Within vdW-DF, YAgZrS$_{4}$ (Imma) is found to have an electron effective mass m* of 0.35 mₑ. Ca$_{4}$Cu$_{3}$AgTe$_{4}$F$_{4}$ (I$\bar{4}$2m) was studied in PBEsol+D3, where its electron effective mass m* equals 0.22 mₑ. Hf2PdNiSi2 (R3m) was studied in HISS (remark: doubtful), where its electron effective mass m* equals 0.53 mₑ. RbNiInCl6 (P312, no. 149) was studied in DFT-LDA (remark: doubtful), where its electron effective mass m* equals 8.13 mₑ. Within HSE06 hybrid DFT, RbInSe2 (C2/m) is found to have an electron effective mass m* of 0.16 mₑ. A sheet of ordered GaSe$_{0.5}$S$_{0.5}$ (R3m) (1 ML) was studied in r2SCAN+D3(BJ), where its electron effective mass m* equals 0.46 mₑ. Within r2SCAN meta-GGA, PbCd3Se2Te2 (Pmm2) is found to have an electron effective mass m* of 0.25 mₑ. Within DFT-LDA, Ba$_{2}$Sr$_{2}$PbGeS$_{8}$ (Pm) is found to have an electron effective mass m* of 0.51 mₑ.